DFT results

crystal; space group; case; method; magnetic moment of In [μB]; relaxation volume [Å³]; shortest In-Ti distance [Å]
tetragonal Ti₂N; P4₂/mnm, No. 136; N-site In; r2SCAN; 0; 28.3; 2.40